With HSE06 + Boltzmann transport with a constant relaxation time, we obtain for CsRh2As2 in I4/mmm (r2SCAN structure) (remark: the same calculation in r2SCAN missed its lab check on Hall coefficients for a constant mean free path; so anisotropic that a polycrystal's value can lie far from the mean) an ordinary weak-field Hall coefficient at 295 K (negative if electron-like) (field along a) of -4.49 ×10⁻¹⁰ m³/C, an ordinary weak-field Hall coefficient at 295 K (negative if electron-like) (field along c) of -6.83 ×10⁻¹⁰ m³/C and an ordinary weak-field Hall coefficient at 295 K (negative if electron-like) (averaged over directions) of -5.27 ×10⁻¹⁰ m³/C.